Simulation summary

At the r²SCAN level, a Zn atom (neighbours O at 1.92, 1.99, 1.99 and 2.11 Å; H at 1.88 Å; nearest metal Zn at 2.78 Å; 1.88 Å from the defect) at interstitial H (charge 0; as H on metal; nearest metals Zn at 1.8 Å, Zn at 1.9 Å, In at 2.5 Å, Ga at 2.8 Å and Zn at 3.4 Å) in InGaZnO4 quenched into the amorphous state at 3 K ps⁻¹ (remark: a learned potential made the glass; the structure isn't a minimum in HSE06; the isotropic part lacks core polarization; this form is never the stable one in HSE06) shows an isotropic ⁶⁷Zn hyperfine coupling constant of -39.5 MHz, a smallest-magnitude principal value of the ⁶⁷Zn hyperfine tensor of -27.8 MHz, an intermediate-magnitude principal value of the ⁶⁷Zn hyperfine tensor of -39.3 MHz and a ⁶⁷Zn hyperfine tensor eigenvalue of greatest magnitude of -51.4 MHz.